Calculated properties

insertion reaction SiBr<sub>4</sub> + SiH<sub>2</sub> → SiH<sub>2</sub>BrSiBr<sub>3</sub> in the gas phase / CCSD(T)//ωB97X-D3(BJ) (remark: the same calculation in ωB97M-V missed its lab check on activation energies; its basis overbinds saddles with such heavy atoms, so the barrier is probably too low) / ΔH‡ (298 K, singlet path, vs. separated reactants) -8.8 kJ/mol
TaCl5 adsorbed on α-cristobalite SiO2(101) with 4.9 Si-CH3 per nm², coverage 0.61 per nm², intact / r²SCAN+rVV10 / shortest bond from adsorbate Ta to surface H 2.61 Å / largest Δr(Ta–Cl) upon adsorption 0.036 Å
Si-N scission by HF (aqueous, H-rich nitride or polysilazane cluster model SiH(NH<sub>2</sub>)<sub>2</sub>-NHSiH<sub>3</sub>), associative attack at 1 molar etchant, with 3 more water molecules included explicitly / ωB97M-V/SMD//B3LYP-D4 (remark: this method missed its lab check; probably overstates the barrier, as another protonated group would leave first; ωB97M-V's Si-N barriers are far below those from measured etch rates) / Gibbs free energy of activation ΔG‡ at 25 °C for the greatest climb from the reactants or any previously reached minimum 65.7 kJ/mol / log10(k<sub>Eyring</sub>/s⁻¹) per bond at 25 °C with 1 mol/L etchant 1.3
gas-phase reaction Mo((CH3)3CN)2(N(CH3)2)2 → Mo((CH3)3CN)(N(CH3)2)2 + (CH3)3CN / r²SCAN+rVV10//PBE0-D3(BJ) (remark: not checked against measurements; a ground state's spin is unsure; a species has a lower, rearranged form) / reaction enthalpy at 298 K 482.1 kJ/mol